First-principles data

Formula & Space group & Functional & Result \\
\hline
LaSc2Si & No. 63 & DFT-r2SCAN & density 4.201 g/cm^3; average nearest-neighbor distance 2.953 Å; cell length a 4.322 Å; unit cell dimension b 21.20 Å; length of lattice vector c 4.433 Å; average nearest-neighbor distance around Sc (CN = 10) 3.168 Å \\
Ti3Ge & No. 63 & DFT-r2SCAN & density 5.639 g/cm^3; average nearest-neighbor distance 2.720 Å; cell length a 5.461 Å; unit cell dimension b 10.24 Å; length of lattice vector c 4.555 Å; average nearest-neighbor distance around Ge (CN = 12) 2.820 Å \\